Q: What does r2SCAN give for tetragonal Ga2Hf in I4_1/amd?
A: The magnetic moment is 0.00 μB per atom.

Q: What does r2SCAN give for trigonal Pd6Ba2Si in P-3m1?
A: The mean atomic volume is 20.1 Å³/atom.

Q: What does r2SCAN give for the (11-22) surface of ScHf2Ti6N9 in P-31m?
A: The vacuum work function is 2.42 eV.

Task: estimate the r²SCAN+rVV10 result for CuInMo3I8 in P-1.
Answer: shear modulus μ 7 GPa and Young's modulus 19 GPa

Task: estimate the HSE06 result for monoclinic GeSi4C5 in P2_1.
Answer: computed min. direct gap 3.38 eV and computed electronic band gap E_g with SOC included 3.21 eV

Task: estimate the r²SCAN+rVV10 result for trigonal Hf5Rb4O12 in P-3.
Answer: magnetic moment 0.00 μB per atom

Q: What does r2SCAN give for the (131) surface of TaIrB3 in Cmcm?
A: The surface energy per unit area is 1.63 J m-2.

Q: What does r2SCAN give for orthorhombic Sn5Ir5Os3Ta8Li3Ge3 in Pmm2?
A: The ΔE_f is -0.51 eV atom⁻¹.

Task: estimate the r2SCAN result for tetragonal Mg2Ba6Li4NF17 in P4/mmm.
Answer: computed energy gap 1.03 eV

Q: What does r2SCAN give for the (100) surface of beta-PbO in Pbcm?
A: The surface energy per unit area is 0.06 J m-2.

Task: estimate the r²SCAN+rVV10 result for neutral v_Bi in rhombohedral BiSbTeSe2 in R3m (Bi-rich conditions).
Answer: formation energy E_f 2.42 eV

Task: estimate the r2SCAN result for trigonal BaNb2O6 (barium metaniobate) in P-3.
Answer: magnetic moment 0.00 μB per atom

Task: estimate the r2SCAN result for CuAl in Pmma.
Answer: ΔE_f -0.20 eV atom⁻¹
Measurements on CuAl (C2/m) find a formation enthalpy of -9.8 kcal/mol (298 K).

Task: estimate the r²SCAN+rVV10 result for triclinic HfSb5Se12 in P-1.
Answer: shear modulus μ 8 GPa and Young's modulus 20 GPa

Q: What does r²SCAN+rVV10 give for triclinic Na8O8H6 in P-1?
A: The density ρ is 2.29 g/cc, the signed distance to the hull of all other phases (positive above) is 32 meV per atom and the cohesive energy (E_coh) is 3.48 eV atom⁻¹.

Q: What does r2SCAN give for CaInGaO4 in P4122?
A: The density ρ is 5.43 g/cc, the signed distance to the hull of all other phases (positive above) is 96 meV per atom and the cohesive energy (E_coh) is 4.94 eV atom⁻¹.

Task: estimate the r2SCAN result for cubic Ga4In3Ni3 in Im-3m.
Answer: ΔE_f -0.22 eV atom⁻¹

Q: What does r2SCAN give for the (010) facet of monoclinic NiWO4 (nickel tungstate) in P2/c (on: cation)?
A: The E_ads (CO, metal/metalloid ion site) is -0.67 eV, the E_ads (H2O, metal/metalloid ion site) is -0.99 eV and the E_ads(CO) − E_ads(H2O) on a metal or metalloid ion is 0.31 eV.

Q: What does r²SCAN+rVV10 give for AgAlSeS in I212121?
A: The ΔE_f is -0.81 eV atom⁻¹.

Q: What does r²SCAN+rVV10 give for hexagonal MoSi2N4 in P6_3/mmc?
A: The magnetic moment is 0.00 μB per atom.

Q: What does r2SCAN give for cubic AcP (actinium phosphide) in Fm-3m?
A: The mean atomic volume is 31.4 Å³/atom.

Task: estimate the HSE06 with independent particles, at 589 nm result for LiCuO2 in C2/m (wavelength: 589).
Answer: index of refraction at λ = 589 nm (HSE06, if hν is below the direct bandgap) 2.55 and HSE06 birefringence at 589 nm (if below the direct band gap) 1.296

Task: estimate the r2SCAN result for tetragonal TiMn4N5 in I4/m.
Answer: mean atomic volume 9.4 Å³/atom

Q: What does optB86b-vdW give for rhombohedral W2As4Te3Se in R3m?
A: The density ρ is 7.61 g/cc and the signed distance to the hull of all other phases (positive above) is 40 meV per atom.

Task: estimate the HSE06 result for monoclinic LiZnSiO4H in P2_1.
Answer: computed energy gap 5.61 eV

Q: What does r²SCAN+rVV10 give for trigonal GaIn15N16 in P3m1?
A: The magnetic moment is 0.00 μB per atom.

Task: estimate the r²SCAN+rVV10 result for monoclinic MoGa8In7Ag16Te16Se16 in P2.
Answer: density ρ 5.88 g/cc, signed distance to the hull of all other phases (positive above) 64 meV per atom and cohesive energy (E_coh) 3.21 eV atom⁻¹

Task: estimate the the study of a defect (r²SCAN, against HSE06's band edges) result for Ni_i in β-antimony trioxide.
Answer: formation energy of the defect with the Fermi level at mid-gap, under growth conditions that favour it 1.64 eV and formation energy of interstitial Ni at mid-gap, referenced to elemental Ni 1.34 eV

Task: estimate the r2SCAN result for the (001) facet of tetragonal Ti2Sc2Ba5O11F2 in I4/mmm.
Answer: surface energy per unit area 0.30 J m-2

Task: estimate the r2SCAN result for neutral v_O in rhombohedral AlGaO3 in R32.
Answer: change in total supercell magnetisation on introducing a vacancy 0.00 Bohr magnetons

Task: estimate the r2SCAN result for triclinic Sc22BaC17 in P-1.
Answer: density ρ 3.50 g/cc and cohesive energy (E_coh) 6.03 eV atom⁻¹

Q: What does r2SCAN give for monoclinic In15HgO24 in P2/c (remark: the magnetic order is undecided)?
A: The maximum atomic magnetic moment μ_max is 0.22 Bohr magnetons, the μ_0M_s is 0.02 T and the ferromagnetic stabilization energy relative to the lowest competing magnetic order is 0.0 meV per magnetic atom.